{"compound": "La3Mg2Ag", "space_group": "P4/mmm, tetragonal", "method": "r2SCAN meta-GGA", "mean Bader charge (La) [e]": 0.86, "mean Bader charge (Mg) [e]": -0.56, "mean Bader charge (Ag) [e]": -1.44}
{"compound": "SrAu2Sn2", "space_group": "C2/m", "method": "r2SCAN meta-GGA", "mean Bader charge (Sr) [e]": 1.45, "mean Bader charge (Au) [e]": -0.89, "mean Bader charge (Sn) [e]": 0.16}
{"compound": "Ca3CeV4O12", "space_group": "Pm, monoclinic", "method": "r2SCAN+U", "mean Bader charge (Ca) [e]": 1.61, "mean Bader charge (Ce) [e]": 2.19, "mean Bader charge (V) [e]": 2.14, "mean Bader charge (O) [e]": -1.30}
{"compound": "Cs2AuTaSe4", "space_group": "Fddd, orthorhombic", "method": "r2SCAN+rVV10", "mean Bader charge (Cs) [e]": 0.82, "mean Bader charge (Au) [e]": -0.16, "mean Bader charge (Ta) [e]": 1.79, "mean Bader charge (Se) [e]": -0.82}